Simulation summary

Crystal & System & Functional & Remark & Bader charge of Cl (with the core hole, counting its charge) [e] & Adsorbate's gain of Bader electrons with the core hole (which overstates the charge transfer) \\
\hline
(101) surface of α-cristobalite SiO2 bearing 2.4 trimethylsiloxy and 2.4 OH groups per square nanometer & Cl atom (in Cl2OS; bonded to S; Cl-S 2.06 Å) of reacted SOCl2 (turned into CH3Cl2OS (with CH3 from the slab, on Si)), surface coverage 0.61 nm⁻² & r2SCAN on r2SCAN+rVV10 geometries & one of several forms of this termination; other products may be lower; less sure, as electrons probably drifted into a level that the hole pulls down & 0.23 & 0.26 \\